Simulation summary

formula & symmetry & system & functional & remark & result \\
\hline
HfZrS$_2$Se$_2$ & - & P-for-Se substitution ($\mathrm{P_{Se}}$) (site 1 of 4) in a sheet, 1 in 12 & HSE06 & doubtful: the k-mesh, or the interpolation on it, may be too coarse & work function 6.23 eV \\
ScZr2Fe & Pnma & W substituting for Sc, 12.5% W & SCAN+rVV10 & - & density of states within about 0.4 eV of the Fermi level 1.049 states/eV per atom \\